Calculated properties

* amorphous Si3N4 with 4.3 NH2 and 4.3 NH per nm², reaction [C5H9O2]* + Ru(EtCp)2 → EtCp* + [C5H9O2]Ru(EtCp) (Ru(EtCp)2 = bis(ethylcyclopentadienyl)ruthenium) at a full inhibitor layer of pivalic acid (bound by tBuCOOH + NH2* → C5H9O2* + NH3; 3.4 per nm²), less one molecule per cell,, 1.16 nm² cell, gas at 10 Pa: transition-state theory on HSE06-D3(BJ)//r2SCAN+rVV10 (remark: not checked against measurements; from a constrained structure, not a true saddle; its edge-sharing tetrahedra may be unusually reactive; one patch of a glass that a learned potential made; the slab has a lower form; with estimated vibrations) log10 of the forward rate constant from the adsorbed state (s⁻¹) at 250 °C -50.0
* clean (0001) surface of ruthenium, reaction Ru(C6H6)(chd) → Ru(chd)* + C6H6* (Ru(C6H6)(chd) = (benzene)(1,3-cyclohexadiene)ruthenium) at a full inhibitor layer of acetic acid (bound by AcOH → C2H3O2* + ½ H2; 7.6 per nm²), less one molecule per cell,, lateral cell area 1.57 nm², under 10 Pa of gas: transition-state theory on optB88-vdW//r2SCAN+rVV10 (remark: not checked against measurements; a structure isn't fully relaxed; a surface atom is drawn up, over an unknown barrier; from a constrained structure, not a true saddle; its electronic state is in doubt; with estimated vibrations) log10 of the forward rate constant from the adsorbed state (s⁻¹) at 250 °C -51.1
* bare W(110), reaction MoO2Cl2 → MoO2Cl* + Cl* at a full inhibitor layer of 3-hexyne (bound by hexyne → C6H9* + ½ H2; 3.4 per nm²), less one molecule per cell,, 1.48 nm² cell, gas at 10 Pa: transition-state theory on optB88-vdW//r2SCAN+rVV10 (remark: not checked against measurements; an unconfirmed saddle; with estimated vibrations) log10 of the forward rate constant from the adsorbed state (s⁻¹) at 400 °C 10.4
* bare Cu(111), reaction MoO2Cl2 → MoO2Cl* + Cl* at a full inhibitor layer of acetylacetone (enol) (bound by Hacac → C5H7O2* + ½ H2; 2.7 per nm²), less one molecule per cell,, 1.48 nm² cell, gas at 10 Pa: transition-state theory on optB88-vdW//r2SCAN+rVV10 (remark: not checked against measurements; from a constrained structure, not a true saddle; the inhibitors move aside, over an unknown barrier; with estimated vibrations) log10 of the forward rate constant from the adsorbed state (s⁻¹) at 400 °C 13.1
* amorphous SiO2 with 4.1 OH per nm², reaction O-H* + Ru(EtCp)2 → O-Ru(EtCp)* + EtCpH (Ru(EtCp)2 = bis(ethylcyclopentadienyl)ruthenium) at a full inhibitor layer of trimethoxy(propyl)silane (bound by Si(nPr)(OMe)3 + H* → SiC5H13O2* + CH4O; 2.8 per nm²), 1.45 nm² cell, gas at 10 Pa: transition-state theory on HSE06-D3(BJ)//r2SCAN+rVV10 (remark: not checked against measurements; from a constrained structure, not a true saddle; one patch of a glass that a learned potential made; the slab has a lower form; with estimated vibrations) log10 of the forward rate constant from the adsorbed state (s⁻¹) at 250 °C -57.1
* bare TiN(100), reaction [C2H5O]* + Ru(dmbd)(CO)3 → [C2H5O]Ru(dmbd)(CO)2* + CO (Ru(dmbd)(CO)3 = tricarbonyl(2,3-dimethylbutadiene)ruthenium) at a full inhibitor layer of ethanol (bound by EtOH → C2H5O* + ½ H2; 6.7 per nm²), less one molecule per cell,, 1.78 nm² cell, gas at 10 Pa: transition-state theory on rev-vdW-DF2//r2SCAN+rVV10 (remark: not checked against measurements; a higher saddle may lie on the way; an unconfirmed saddle; its electronic state is in doubt; with estimated vibrations) log10 of the forward rate constant from the adsorbed state (s⁻¹) at 250 °C -16.0
* a-WO₃ surface (4.1 OH nm⁻²) representing the native oxide of tungsten, reaction Ru(tmm)(CO)3 → C7H5O3Ru* + H* (by C-H scission; Ru(tmm)(CO)3 = tricarbonyl(trimethylenemethane)ruthenium), lateral cell area 1.46 nm², under 10 Pa of gas: transition-state theory on optB88-vdW//r2SCAN+rVV10 (remark: r2SCAN+rVV10 missed its lab check on sticking probabilities; one patch of a glass that a learned potential made; with estimated vibrations) log10 of the forward rate constant from the adsorbed state (s⁻¹) at 250 °C -5.9
* amorphous Al₂O₃ with 7.2 OH/nm², reaction O-H* + MoO2Cl2 → O-MoO2Cl* + HCl at a full inhibitor layer of CF3C2H4SH (bound by CF3C2H4SH + OH* → C3H4SF3* + H2O; 2.7 per nm²), lateral cell area 1.11 nm², under 10 Pa of gas: transition-state theory on rev-vdW-DF2//r2SCAN+rVV10 (remark: not checked against measurements; an unconfirmed saddle; one patch of a glass that a learned potential made; the slab has a lower form; with estimated vibrations) log10 of the forward rate constant from the adsorbed state (s⁻¹) at 400 °C 3.0